Calculated properties

Q: What does r2SCAN+rVV10 give for the reaction Mo(CO)6 → Mo(CO)5* + CO on β-Si3N4(0001) with 6.0 OH and 6.0 NH per nm² (1.50 nm² cell) (remark: not checked against measurements; the slab has a lower form)?
A: The reaction energy (from the separated reactants to the adsorbed products) is 0.43 eV, the reaction energy (from the separated reactants to the separated products) is 0.58 eV and the desorption energy of the gaseous product is 0.15 eV.

Q: What does rev-vdW-DF2//r2SCAN+rVV10 give for the reaction O-H* + Si(OH)(OtBu)3 → O-Si(OtBu)3* + H2O (Si(OH)(OtBu)3 = tris(tert-butoxy)(hydroxy)silane) on a-SiO2 with a surface OH coverage of 4.1 per nm² (1.45 nm² supercell) (remark: not checked against measurements; one patch of a glass that a learned potential made; the slab has a lower form)?
A: The reaction energy (from the separated reactants to the adsorbed products) is -1.05 eV, the reaction energy (from the separated reactants to the separated products) is -0.96 eV and the desorption energy of the gaseous product is 0.09 eV.

Q: What does RPBE//rev-vdW-DF2 give for decomposition of adsorbed CH2CO to adsorbed CH2 and adsorbed CO on the Rh(211) surface (remark: not checked against measurements)?
A: The reaction energy (each species adsorbed separately) is -1.18 eV.

Q: What does r2SCAN+rVV10//rev-vdW-DF2 give for the reaction CH2CHCCH* → CH2CHCC* + H* on Mo(321) (remark: not checked against measurements)?
A: The reaction energy (each species adsorbed separately) is -0.19 eV.

Q: What does rev-vdW-DF2 give for the reaction Ir(cyclo[CH2CHCHCHCHCH])* → Ir* + cyclo[CH2CHCHCHCHCH]* on Ir(211) (remark: this method puts whole depositions too far uphill)?
A: The reaction energy (each species adsorbed separately) is -0.04 eV.

Task: estimate the rev-vdW-DF2 result for SiH2I2* → SiH2I* + I* on C49 TiSi2(021) (Si-terminated, a < c < b setting) (remark: not checked against measurements).
Answer: reaction energy (each species adsorbed separately) -1.62 eV

Q: What does RPBE//rev-vdW-DF2 give for decomposition of adsorbed CHCH(O)CHCHC to adsorbed CCHCHCHO and adsorbed CH on the W(110) surface (remark: not checked against measurements)?
A: The reaction energy (each species adsorbed separately) is -1.11 eV.

Task: estimate the optB88-vdW//rev-vdW-DF2 result for decomposition of adsorbed RuH(PF2)(PF3) to adsorbed RuH(PF3) and adsorbed PF2 on the Ru(0001) surface (remark: this method puts whole depositions too far uphill; a bond is so stretched that an adsorbate may be little more than its pieces; a ligand is bound by another atom than usual).
Answer: reaction energy (each species adsorbed separately) -0.04 eV

Q: What does optB88-vdW//rev-vdW-DF2 give for the reaction Ni(Me-amd)* + O* → Ni(CH3NC(CH3)NCH2)* + OH* on Ni(111) (Me-amd: N,N'-dimethylacetamidinate) (remark: this method puts whole depositions too far uphill)?
A: The reaction energy (each species adsorbed separately) is 0.16 eV.

Q: What does RPBE//rev-vdW-DF2 give for the reaction Ti(CH3CH(CH3)O)4(NH2)* → Ti(CH3CH(CH3)OH)(CH3CH(CH3)O)3(NH)* on N/Ti-terminated TiN(100) (remark: this method puts whole depositions too far uphill)?
A: The reaction energy (each species adsorbed separately) is 1.19 eV.

Q: What does HSE06-D3(BJ)//r2SCAN+rVV10 with a ωB97M-V cluster correction give for the reaction CH3* + H* → CH4(g) (recombinative desorption) at two bonded surface atoms (Si-CH3 and Si-H) on otherwise H-covered Si(110) (1.25 nm² cell) (remark: not checked against measurements)?
A: The reaction energy (to the separated products) is 2.00 eV, the reaction energy (to the adsorbed products, before desorption) is 1.81 eV and the desorption energy of the gaseous product is 0.19 eV.

Q: What does optB88-vdW//rev-vdW-DF2 give for the reaction HBr* + O* → OH* + Br* on Si-terminated hexagonal MoSi2(10-11) (remark: not checked against measurements; the surface itself rearranges)?
A: The reaction energy (each species adsorbed separately) is -1.28 eV.

Q: What does HSE06-D3(BJ)//r2SCAN+rVV10 give for the reaction OH* + EtSH → SEt* + H2O (surface group's replacement) on hydroxylated α-Al2O3 substrate, (0001) face, bridging OH site density 15.3 nm⁻² (1.37 nm² surface cell) (remark: not checked against measurements; the product isn't quite the equation's)?
A: The reaction energy (from the separated reactants to the separated products) is 2.37 eV, the reaction energy (from the separated reactants to the adsorbed products, before desorption) is 1.52 eV and the desorption energy of the gaseous product is 0.85 eV.

Q: What does optB88-vdW//rev-vdW-DF2 give for the reaction Ta(N(CH3)2)2* → Ta(N(CH3)2)* + N(CH3)2* on Si-terminated TaSi2(10-12) (remark: this method puts whole depositions too far uphill)?
A: The reaction energy (each species adsorbed separately) is -0.02 eV.

Q: What does ωB97M-V//r2SCAN+rVV10 give for the reaction OH* + triazole → C2H2N3* + H2O (triazole = 1,2,4-triazole) on a-HfO2 with a surface OH coverage of 6.7 per nm² (1.19 nm² supercell) (remark: not checked against measurements; one patch of a glass that a learned potential made)?
A: The reaction energy (from the separated reactants to the adsorbed products) is -0.89 eV, the reaction energy (from the separated reactants to the separated products) is -0.10 eV and the desorption energy of the gaseous product is 0.78 eV.

Q: What does r2SCAN+rVV10 give for the reaction Al(CH3)3(g) + H* → Al(CH3)2* + CH4(g) (exchange with a surface group; the molecule's C atom bonds to the surface group's H atom, and the rest of the molecule stays on the surface) at a surface Ga atom on H-terminated GaN(0001) (H coverage of 3/4 monolayer, surface supercell of 1.05 nm²) (remark: not checked against measurements; other bonds change too)?
A: The reaction energy (from the separated reactants to the separated products) is -1.61 eV, the reaction energy (from the separated reactants to the adsorbed products, before desorption) is -1.72 eV and the desorption energy of the gaseous product is 0.12 eV.